Computed values

monoclinic C13H13ClN2O3 (No. 4) was studied in r2SCAN+rVV10, where its energy separation ΔE to the next valence band equals 0.05 eV.

monoclinic Pd6AuIn2 (No. 12) was studied in r²SCAN, where its In-site Vzz equals -0.46 ×10²¹ V/m², its ηQ(In) equals 0.50, its magnitude of e²qQ/h at the In site equals 8.57 MHz and its highest-frequency In NQR line equals 1.40 MHz.

Within r²SCAN, rhombohedral TlSO3Cl (No. 166) is found to have a Cl 3p electron count per atom (filled states) of 5.3, a band center ε_3p − E_VBM of occupied Cl states of -1.37 eV, an O 2p electron count per atom (filled states) of 4.8 and a band center ε_2p − E_VBM of occupied O states of -2.59 eV.

Within r²SCAN, cubic ScFeCo4 (No. 216) is found to have a modulus of elasticity in shear of 46.9 GPa, a Young modulus of 129 GPa, a Poisson ratio (ν) of 0.37, a mass density of 7.37 g cm⁻³, a modulus of hydrostatic compression of 166 GPa and a universal anisotropy index A^U of 1.4.

monoclinic RbLiMnCl4 (No. 11) was studied in r2SCAN+U+rVV10, where its effective mass of holes in the b direction equals 8.9 mₑ, its hole mass parallel to the c-axis equals 13 mₑ and its mh* (⊥ bc plane) equals 45 mₑ.

monoclinic CuAu3Al2 (No. 12) was studied in r²SCAN, where its absorptive part of the interband relative permittivity at 3 eV equals 13 and its absorptive part of the interband relative permittivity at 5 eV equals 5.7.

Within r2SCAN+rVV10, orthorhombic CoTaSe4 (No. 31) is found to have a Co 3d electron count per atom (filled states) of 7.7, an occupied Co 3d band centre relative to EF of -2.10 eV, a Ta 5d electron count per atom (filled states) of 3.8, a Se 4p electron count per atom (filled states) of 4.3 and an occupied Se 4p band centre relative to EF of -3.48 eV.

tetragonal Ni2PtGe (No. 123) was studied in r²SCAN, where its nearest-neighbour Ni–Ge distance equals 2.60 Å and its nearest-neighbour Ni–Pt distance equals 2.60 Å.